When Ca and Sn co-doped wurtzite AlN (25% and 25% of cation sites, respectively) (cell and ions relaxed to zero stress, single Al24Ca12Sn12N48 SQS cell) is calculated with r2SCAN meta-GGA (remark: the same calculation in r2SCAN+rVV10 missed its lab check), the optical permittivity perpendicular to c is 5.31 and the optical permittivity along c is 5.52.